[r2SCAN] amorphous InGaZnO4, O atom (bonded to 2 In, 1 Ga and 1 Zn; 3.11 Å from the defect) at an O vacancy (charge 0; the missing O was bonded to 2 In and 2 Zn; nearest metals In at 1.7 Å, Zn at 1.8 Å, In at 2.4 Å, Ga at 3.0 Å and Zn at 3.5 Å) (remark: such values missed their lab check; a learned potential made the glass; includes a lasting rearrangement of the glass): ¹⁷O quadrupolar coupling constant C_Q = 3.24 MHz, electric-field-gradient (EFG) asymmetry η = 0.77
[ωB97M-V//r²SCAN+rVV10] hydrogen-terminated Si(001)-2×1 surface, in-plane strain −1.5% (positive = tensile), reaction H* + H* → H2(g) (recombinative desorption; both atoms leave one Si atom) with both atoms from the first of two neighbouring top atoms that aren't dimerised (SiH-H and SiH-H), 2.29 nm² cell (remark: not checked against measurements): reaction energy to the separated products = 1.84 eV, ΔE_rxn (adsorbed products, before desorption) = 1.78 eV, product desorption energy = 0.07 eV
[RPBE//rev-vdW-DF2] CH3CCHCCH* → CH2CCHCCH* + H* on Mo(321): Ea from the adsorbed reactant = 0.53 eV
[harmonic transition-state theory on optB88-vdW//rev-vdW-DF2] the reaction Ti(N(CH3)2)2Cl2* + AlCl2* → Ti(N(CH3)2)2Cl* + AlCl3* on Al-terminated γ-TiAl(110) (remark: the same calculation in rev-vdW-DF2 missed its lab check on barriers): log10 of the forward rate coefficient in s⁻¹ per surface site at 200 °C, for unit coverages of the reactants = 7.7, log10 of the forward rate coefficient in s⁻¹ per surface site at 300 °C, for unit coverages of the reactants = 8.6, log10 of the forward rate coefficient in s⁻¹ per surface site at 400 °C, for unit coverages of the reactants = 9.2, log10(k_rev/s⁻¹) at 300 °C, per site at unit coverages = 7.8
[one-shot HSE06 on r²SCAN+rVV10 orbitals and geometries] a free-standing (010) film of 6 cation layers cut from monoclinic (P21/c) Hf0.5Zr0.5O2, Hf and Zr in alternate planes, with 2 HF taken up on each face per 27 Å² cell (remark: this method missed its lab check; sensitive to the arrangement of H; the k-mesh can miss a band edge): ionization energy from the bulk VBM averaged over both surfaces = 8.31 eV
[PBEsol] TiPt8 (I4/mmm) (remark: not checked against measurements): G/A (ballistic) across (001) = 1.06 ×10¹⁵ S/m², G/A (ballistic) across (100) = 0.985 ×10¹⁵ S/m², G/A (ballistic) across (110) = 0.979 ×10¹⁵ S/m², G/A (ballistic) across (101) = 1.06 ×10¹⁵ S/m², G/A (ballistic) across (111) = 1.05 ×10¹⁵ S/m², direction-averaged specific Sharvin conductance = 1.02 ×10¹⁵ S/m²
[PBEsol + Boltzmann transport with a constant mean free path] AlTaNi2 (#225), r2SCAN structure (remark: the same calculation in r2SCAN missed its lab check; the lattice has imaginary phonons at 295 K in one or more functionals): Hall carrier concentration nH at 295 K (from the magnitude of the mean RH) = 2.25 ×10²² cm⁻³, μH(295 K) per nm of mean free path = 2.31 cm²/Vs
[HSE06-D3(BJ)//r²SCAN+rVV10] OH- and NH-terminated β-Si3N4(0001) (6.0 OH/nm², 6.0 NH/nm²), reaction O-H* + HfCl4 → O-HfCl3* + HCl at a full inhibitor layer of bis(dimethylamino)dimethylsilane (bound by SiMe2(NMe2)2 + H* → SiC4H12N* + C2H7N; 2.0 per nm²), less one molecule per cell,, 1.50 nm² cell (remark: not checked against measurements; the slab has a lower form): reaction energy including product desorption, relative to the separated reactants = -0.41 eV
[LAK ΔSCF on r²SCAN geometries] a-In-Zn-O (cation ratio In:Zn = 5:1), O atom (of a hydroxyl; neighbours In at 2.13 Å (which has 6 O), In at 2.42 Å (5 O), In at 2.50 Å (6 O), In at 2.62 Å (5 O); H at 1.014 Å; 1.01 Å from the defect) at interstitial H (charge -1; as a hydroxyl; nearest metals In at 2.5 Å, In at 2.6 Å, In at 2.6 Å, In at 2.7 Å and In at 3.0 Å) (remark: a learned potential made the glass; it may ionize in a larger cell; metals trap two of the electrons, and in HSE06 such forms are almost never as stable as charge +1; includes a lasting rearrangement of the glass; without the cell's charged background, about 0.2 eV higher per unit of positive charge): ΔEB(O 1s) with respect to the pristine-film O average = 0.54 eV
[PBE0-D3(BJ)//ωB97X-D3(BJ)] Br-atom loss on electron ionization of gaseous SiH3Br (products: SiH3⁺ + Br + 2 e⁻) (remark: not checked against measurements): thermodynamic threshold (T = 0 K) = 12.08 eV
[rev-vdW-DF2 + harmonic transition-state theory] near-surface diffusion of atomic O into the Ir(111) slab, the most weakly bound atom of an adsorbed layer of 10.3 O atoms/nm² (6 per cell), with the others left on the surface, from its most stable site up to 2.15 Å deep to that 2.15 to 4.3 Å deep (remark: not checked against measurements): log₁₀(k/s⁻¹) at 200 °C = -18.0, log₁₀(k/s⁻¹) at 300 °C = -12.5, log₁₀(k/s⁻¹) at 400 °C = -8.7
[r²SCAN+rVV10//rev-vdW-DF2] CH3C(C)C(CH2)O + O → CH3C(C)C(CH)O + OH reaction with all species adsorbed on Ru(0001) (remark: not checked against measurements): reaction energy E_rxn, non-interacting separate adsorbates = 0.87 eV
[HSE06+D3(BJ)//r²SCAN+rVV10] Ru_2 cluster on α-cristobalite SiO2(101) with 4.9 Si-CH3 groups per nm², lowest form found, unreacted with the surface (remark: the same calculation in r2SCAN+rVV10 missed its lab check; may include a change of the surface itself; rests on an intact structure that is metastable against reacting with the surface): cluster binding energy per atom vs. separated adatoms on the surface (positive = bound) = 0.77 eV, adatom detachment energy (one atom, final state an isolated adatom) = 1.55 eV, energy released per atom on forming the adsorbed cluster from free gas-phase atoms (positive if exothermic) = 1.38 eV
[r2SCAN] CuAl2 (I4/mcm), Si on Al's site: QTAIM atomic charge q(Si) = -0.68 e, magnetic moment on the Si atom = 0.0 Bohr magnetons, relaxation volume = -1.7 Å³, closest Si-Cu contact = 2.51 Å, closest Si-Al contact = 2.57 Å
[B3LYP-D4/C-PCM with no outer waters] [Cu(NO3)2(H2O)4] in water, octahedral, doublet, ligand bound by 2 O; ligand, in any protonation state: nitrate: Cu–O bond distance to the ligand = 2.055 Å, distance from Cu to the nearest coordinated water oxygen = 2.001 Å, longest Cu–OH2 bond length = 2.329 Å
[HSE06 on r²SCAN+rVV10 geometries] P42/nmc-phase HfO2 whose cation sites are 3.12% La and whose anion sites are 1.56% F, stress-free, one quasi-random Hf31LaO63F cell (remark: not checked against measurements): computed VBM–CBM gap (counting any defect levels) = 6.18 eV
[transition-state theory on HSE06-D3(BJ)//r²SCAN+rVV10] amorphous Al2O3 with 7.2 OH per nm², reaction [C2H5O]* + MoOCl4 → Cl* + [C2H5O]MoOCl3 at a full inhibitor layer of ethanol (bound by EtOH + OH* → C2H5O* + H2O; 5.4 per nm²), 1.11 nm² cell, gas at 10 Pa (remark: not checked against measurements; from a constrained structure, not a true saddle; one patch of a glass that a learned potential made; the slab has a lower form; with estimated vibrations): common logarithm of the net per-site reaction rate in s⁻¹ at 250 °C, competition from other reactions ignored = 1.1, common logarithm of the net per-site reaction rate in s⁻¹ at 400 °C, competition from other reactions ignored = 0.8, common logarithm of the net per-site reaction rate in s⁻¹ at 550 °C, competition from other reactions ignored = 0.7
[ωB97M-V//PBE0-D3(BJ)] the gas-phase reaction IrHCl2 → IrCl + HCl (remark: not checked against measurements; spin-orbit coupling is treated only roughly): ΔrH(298 K) = 221.7 kJ/mol, ΔrG (298 K, 1 bar) = 185 kJ/mol, ΔrG (500 K, 1 bar) = 159 kJ/mol, ΔrG (700 K, 1 bar) = 134 kJ/mol
[transition-state theory on r²SCAN+rVV10 (no better than guessing on published processes)] uncovered TiN(100) vs. amorphous Si3N4 functionalized with NH2 at 4.3/nm² and NH at 4.3/nm², initial uptake of RuO4 after the inhibitor trimethoxy(phenyl)silane (100 Pa; a full layer wherever it stays), precursor at 10 Pa (remark: this method missed its lab check on sticking probabilities; first steps on ideal surfaces, not a film's selectivity; one patch of a glass that a learned potential made; the limits are for a further step that takes 1 s or no time; the slab has a lower form; this approach missed its lab check on selectivity; uptake on TiN(100) may be too high): lower bound on log₁₀(r_TiN(100)/r_Si3N4) at 150 °C = 7.5, lower bound on log₁₀(r_TiN(100)/r_Si3N4) at 250 °C = 6.9, lower bound on log₁₀(r_TiN(100)/r_Si3N4) at 350 °C = 6.4, upper bound on log10(r_TiN(100)/r_Si3N4) at 150 °C = 10.4, upper bound on log10(r_TiN(100)/r_Si3N4) at 250 °C = 9.2, upper bound on log10(r_TiN(100)/r_Si3N4) at 350 °C = 8.4
[HSE06] monoclinic hafnium oxide, cobalt dopant on a hafnium site, in its lowest form at each charge (remark: the supercell may bias an open shell's anisotropy; not checked against measurements): Fermi level above EV at which the stable charge state changes between -1 and -2, for a hydrostatic volume change of -1.5% = 2.241 eV, Fermi level above EV at which the stable charge state changes between -1 and -2, for a hydrostatic volume change of +1.5% = 2.074 eV, (-1/-2) charge transition level above the VBM at -2% biaxial strain in the (001) plane = 2.452 eV, (-1/-2) charge transition level above the VBM at +2% biaxial strain in the (001) plane = 1.917 eV, thermodynamic transition level ε(-1/-2) relative to the valence band maximum, uniaxial stress along [100] giving -1% strain = 2.228 eV, thermodynamic transition level ε(-1/-2) relative to the valence band maximum, uniaxial stress along [100] giving +1% strain = 2.073 eV
[r²SCAN+rVV10] bare TiSi2(001) in the C54 phase, full inhibitor layer of butylphosphonic acid (bound by BuPO3H2 → PC4H10O3* + H*), 1.57 nm² cell, 3.8 molecules per nm² (remark: sensitive to the site; some protons have moved; the slab has a lower form): workfunction = 3.43 eV
[r2SCAN] lanthanum oxide (#164), A-type structure, in tension along [10-10], other stresses relaxed (remark: on a k-mesh that may miss the band edges): computed energy gap Eg at tensile strain ε = 12.5% = 3.68 eV, computed energy gap Eg at tensile strain ε = 15% = 3.59 eV, computed energy gap Eg at tensile strain ε = 17.5% = 3.51 eV, computed energy gap Eg at tensile strain ε = 20% = 3.46 eV, computed energy gap Eg at tensile strain ε = 22.5% = 3.42 eV, computed energy gap Eg at tensile strain ε = 24% = 3.42 eV
[rev-vdW-DF2] one aluminum atom incorporated at the tantalum lattice site 4.0 Å below the Al3Ta (110) surface terminated by aluminum: height of the aluminum atom over the uppermost atoms of the pristine surface = -3.27 Å, Al off-centering distance = 0.70 Å, shortest distance from the Al atom to another Al atom = 2.70 Å, AIM atomic charge q_Al = -0.12 e, max. host atom displacement = 0.52 Å
[DD-PBE0 on r²SCAN geometries] excess Mg atom in non-crystalline Zr2Al2O7, charge +2, mean over cells (remark: not checked against measurements; a learned potential made the glass): Em (10 Å, from lowest-energy site) = 2.63 eV